First-principles data

1. monoclinic Ge2Sb2SeTe4 [Cm, #8], (010) slab, 8.9 Å film: DFT (LDA) (remark: doubtful: it includes the strain energy of another functional's geometry) specific surface energy 0.38 J/m^2
2. orthorhombic YVO3, (100) slab, 11.2 Å film: hybrid DFT (HSE06) specific surface energy 1.40 J/m^2
3. hexagonal UPtIn [P-62m, #189], (10-10) slab, 12.6 Å film: DFT (LDA) (remark: doubtful: it includes the strain energy of another functional's geometry) specific surface energy 1.74 J/m^2
4. rock-salt SrS [Fm-3m], (001) surface, 12.0 Å film: AM05 (remark: doubtful: it includes the strain energy of another functional's geometry) specific surface energy 0.43 J/m^2
5. cubic MgAgBi [F-43m, #216], (110) slab, 21.1 Å film: PET-OMat-S (machine-learned potential) specific surface energy 0.45 J/m^2
6. tetragonal Zr2FeSi2 [P4/mbm, #127], (100) slab, 9.2 Å film: optB88-vdW (remark: doubtful: it includes the strain energy of another functional's geometry) specific surface energy 2.17 J/m^2
7. CrMoCN [P-3m1], (11-20) surface, 5.5 Å film: DFT (PBEsol) specific surface energy 3.18 J/m^2
8. monoclinic ordered Sc2S2.5Se0.5 [C2/m, #12], (010) slab, 7.4 Å film: SevenNet-0 (machine-learned potential) specific surface energy 0.64 J/m^2
9. tetragonal Nb3Au [P4/mmm, #123], (110) slab, 4.8 Å film: DFT (r2SCAN) specific surface energy 1.94 J/m^2
10. orthorhombic In2AlSb3 [Imm2, #44], (010) slab, 6.8 Å film: DFT (PBEsol) specific surface energy 0.49 J/m^2
11. hexagonal CaPt2In [P6_3/mmc, #194], (10-10) slab, 3.9 Å film: r²SCAN+SOC specific surface energy 1.32 J/m^2
12. TiNb4Ge3 [I4/mcm], (101) surface, 6.7 Å film: PET-OMAD-S (machine-learned potential) specific surface energy 2.02 J/m^2
13. tetragonal SrBe2N2 [I4/mcm, #140], (100) slab, 11.2 Å film: DFT (LDA) (remark: doubtful: it includes the strain energy of another functional's geometry) specific surface energy 2.39 J/m^2
14. rhombohedral V2CoNiSi2 [R-3m, #166], (11-20) slab, 7.6 Å film: DFT (PBEsol) specific surface energy 2.02 J/m^2
15. cubic TiPdZnAl [F-43m, #216], (110) slab, 8.7 Å film: MS-PBEl (remark: doubtful: it includes the strain energy of another functional's geometry) specific surface energy 1.43 J/m^2
16. orthorhombic BaMgAuGa2 [Imm2, #44], (100) slab, 11.1 Å film: PET-MAD-S 1.6 (machine-learned potential) specific surface energy 0.92 J/m^2